Simulation summary

Task: estimate the LDA result for Cl substituting for Se (next to 3 Cd and 1 Zn) in Cd3ZnSe2Te2 (Pm) (1 in 8) (remark: doubtful: it includes the strain energy of another functional's geometry).
Answer: substitution energy 0.47 eV

Q: What does optB88-vdW give for Cd incorporated on the Ta sublattice in β-NTa2 (substitution level 1/18) (remark: doubtful: it includes the strain energy of another functional's geometry)?
A: The substitution energy is 3.22 eV.

Task: estimate the HSE06 result for Hf incorporated on the vanadium sublattice in NbO4V (Pmma) (substitution level 1/4) (remark: doubtful: it includes the strain energy of another functional's geometry).
Answer: substitution energy -1.99 eV

Task: estimate the r²SCAN result for Co incorporated on the Ni sublattice (site 1 of 3) in Cr3Ni5 (Cmmm) (substitution level 1/20) (remark: doubtful: the cell isn't fully relaxed).
Answer: substitution energy 0.39 eV

Q: What does LDA give for Ag incorporated on the Pt sublattice (next to 12 Pt) in PdPt7 (Fm-3m) (substitution level 1/28) (remark: doubtful: it includes the strain energy of another functional's geometry)?
A: The substitution energy is 0.39 eV.

Q: What does r²SCAN give for Cl incorporated on the O sublattice (next to 2 Ti) in Ba3O9PbTi2 (P-3m1) (substitution level 1/18) (remark: doubtful: it includes the strain energy of another functional's geometry)?
A: The substitution energy is 2.45 eV.

Task: estimate the r2SCAN+rVV10 result for In incorporated on the Ta sublattice in NiO6Ta2 (P42/mnm) (substitution level 1/8).
Answer: substitution energy 7.39 eV

Q: What does MACE-MPA-0 (machine-learned potential) give for P incorporated on the N sublattice (next to 3 In, 1 Sc and 2 Y) in InN3ScY (P2/m) (substitution level 1/12)?
A: The substitution energy is 1.04 eV.

Q: What does vdW-DF-cx give for Sb incorporated on the Co sublattice in L12 Co3Ta (Pm-3m) (substitution level 1/24) (remark: doubtful: it includes the strain energy of another functional's geometry)?
A: The substitution energy is 0.96 eV.

Q: What does PBEsol give for Ga incorporated on the Ge sublattice in Ge6Rh7Sc4 (Im-3m) (substitution level 1/12)?
A: The substitution energy is 0.39 eV.

Q: What does r2SCAN+D3(BJ) give for Sc incorporated on the Ti sublattice in Te4TiZr (P2/m) (substitution level 1/4)?
A: The substitution energy is -1.16 eV.

Task: estimate the PET-OMat-S (machine-learned potential) result for Rh incorporated on the Al sublattice in Al6Ca4O13 (I-43m) (substitution level 1/12).
Answer: substitution energy 8.36 eV

Q: What does PET-OMAD-S (machine-learned potential) give for Lu incorporated on the Y sublattice in Pd4Sc2YZn (R-3m) (substitution level 1/4)?
A: The substitution energy is -0.15 eV.

Q: What does PBEsol give for N substituting for P (site 1 of 4) in Ga5AlP4As2 (Pm) (1 in 8)?
A: The substitution energy is 1.13 eV.

Task: estimate the HSE06 result for Cu substituting for Au in HfAuN (R-3m) (1 in 8).
Answer: substitution energy 0.89 eV

Task: estimate the PBEsol result for Al incorporated on the Ge sublattice (site 2 of 2) in Ge3O8Sn (C2) (substitution level 1/6).
Answer: substitution energy -0.75 eV

Q: What does r²SCAN give for Pb incorporated on the Ag sublattice in AgAlSe2 (P-4m2) (substitution level 1/8)?
A: The substitution energy is 1.62 eV.

Q: What does optB86b-vdW give for Au incorporated on the Pt sublattice (site 1 of 2) in Al16Pt7Ti6 (Fm-3m) (substitution level 1/7) (remark: doubtful: it includes the strain energy of another functional's geometry)?
A: The substitution energy is 1.85 eV.

Task: estimate the r2SCAN+rVV10 result for Ga incorporated on the Al sublattice in Al2As4Sr3 (C2/c) (substitution level 1/8) (remark: doubtful: it includes the strain energy of another functional's geometry).
Answer: substitution energy 0.51 eV

Task: estimate the r2SCAN+SOC result for Re incorporated on the Ti sublattice in B11 AuTi (substitution level 1/16).
Answer: substitution energy 1.61 eV

Task: estimate the r2SCAN+rVV10 result for Al incorporated on the Pd sublattice in GeNiPd (P4/nmm) (substitution level 1/8).
Answer: substitution energy 1.70 eV

Q: What does HSE06 give for Ca incorporated on the Ti sublattice in Cr3Si-type PtTi3 (substitution level 1/24)?
A: The substitution energy is 2.92 eV.

Task: estimate the r²SCAN result for Ge incorporated on the C sublattice in MAX-phase CGaTa2 (substitution level 1/8).
Answer: substitution energy 5.01 eV

Task: estimate the PBEsol result for Ag incorporated on the Cd sublattice in CdPb3SSe3 (P1) (substitution level 1/4).
Answer: substitution energy 1.26 eV